DFT results

Q: What does r2SCAN+rVV10 give for an Al atom (bonded to 2 C and Cl, and to O of the surface) of intact adsorbed AlEt2Cl on SiO2(101) (α-cristobalite, single SiOH: 4.9 nm⁻²) (adsorbate coverage of 0.61 per nm²)?
A: The shortest bond length Al-C is 1.95 Å, the longest bond length Al-C is 1.97 Å, the bond length Al-Cl is 2.22 Å, the bond length Al-O (to the surface) is 1.94 Å and the height above the adsorbate-free surface's top heavy atom is 1.8 Å.

Q: What does PBEsol with spin-orbit coupling give for single-layer NbOI2-type NbOFCl with F up and Cl down (polar initial guess, then relaxed) (remark: not checked against measurements; another form is lower than the polar one)?
A: The valence band maximum relative to the vacuum above (at 0.85 of the way from X to S) is -6.340 eV and the conduction band minimum relative to the vacuum above (at Y) is -5.934 eV.